Computed values

According to vdW-DF, Nb2W4PtAl intermetallic (No. 6) (remark: doubtful: it includes the strain energy of another functional's geometry) has a formation energy of -0.07 eV/atom.

At the r2SCAN level, phosphorus at the arsenic position in Cu2AsO4 (No. 141) (1 in every 4 substituted) shows a density of states within about 0.4 eV of the Fermi level of 0.301 states/eV per atom, a spin polarisation near the Fermi level of -99.52 %, a net spin moment of the cell of 4 μB and a largest spin moment on one atom of 0.400 μB.

According to SG4, oxygen at the nitrogen position in V4N2PAs (No. 187) (1 in every 8 substituted) has a density of states within about 0.4 eV of the Fermi level of 0.791 states/eV per atom.

According to EAM (force field), Co3PdNi intermetallic (No. 63) has a volume of 12.0 Å³/atom.

At the r²SCAN+rVV10 level, β-FeSO4 shows a largest spin moment on one atom of 3.525 μB. In the lab, FeSO4 (CrVO4 type, Cmcm) shows an ordered moment of 4.1 μB (for Fe).

At the OFR2 level, the scandium hafnium nitride ScHf5N6 (No. 12) shows a density of states within about 0.4 eV of the Fermi level of 0.297 states/eV per atom.

At the HSE06 level, the (010) surface of HfTi2N2 (Immm) (6.1 Å film) shows a density of states within about 0.2 eV of the Fermi level of 0.326 states/eV per atom.

At the r²SCAN+D3(BJ) level, a 2D sheet of AsP (No. 11) (2-layer stack) shows an electron affinity of 4.27 eV.